| formula | space group | system | theory | atomisation energy per atom [eV atom⁻¹] | observed |
|---|---|---|---|---|---|
| Hg3Se2Br2 | C2/m | - | r2SCAN | 1.76 | - |
| LuAg2 | I4/mmm | on the r2SCAN structure | RPA | 3.46 | - |
| L12 Pd₃Y | Pm3̄m, No. 221 | - | r2SCAN | 4.98 | - |
| 1T-TiTe2 | P-3m1 | - | r²SCAN+rVV10 | 4.14 | cohesive energy 3.84 eV per atom (heats of formation) |
| tetragonal Nb₅Ge₃ | - | - | r²SCAN+rVV10 | 6.32 | - |
| hexagonal Laves phase Os₂La | - | - | r²SCAN+rVV10 | 7.19 | - |
| NaBrO3 | P213 | - | r2SCAN | 2.79 | - |
| Nb₃KO₈ | Cmcm, No. 63 | - | r2SCAN | 6.42 | - |